formula, symmetry, system, method, remark, result, experiment
CdPb3Se3Te, R3m, "Pb_Te[0], vs. pure elements, 32 atoms/cell", DFT-r2SCAN, -, energy of formation 2.46 eV, -
β-ZnP2, -, "B_P (site 4 of 4), site fraction 1/16", rVV10, "doubtful: the moment doesn't fit the electron count, so bands are partly filled on this k-mesh", calculated width of the largest electronic gap close to EF 0.802 eV; calculated electronic gap between occupied and empty levels 0.000 eV, "undoped ZnP2 (black modification (type 2), P21/c): band gap 1.6 eV (single crystal, 2 K, from D exciton series, E perpendicular to c)"